| formula | space group | system | theory | remark | result |
|---|---|---|---|---|---|
| ZrS2 | P2_1/c | under biaxial strain of +1.6% in the (010) plane | GFN1-xTB (tight binding) | doubtful | electron effective mass 3.86 electron masses |
| ZrWO5 | Pm | - | PET-MAD-S 1.6 (machine-learned potential) | - | volume 13.6 Å³ per atom |
| Bi2SSeTe | - | ultrathin sheet, -0.75% equibiaxial in-plane strain | r²SCAN | - | lowest optical phonon at the zone centre (negative if imaginary) 40.48 cm⁻¹ |
| ZrTi2PdSi4 | Pm | uniaxial ε_[010] = +3%, ε⊥ = 0 | PBEsol | - | mean distance to the nearest neighbour 2.502 Å; shortest distance from Ti to its first shell of neighbours 2.528 Å; longest distance from Ti to its first shell of neighbours 2.788 Å |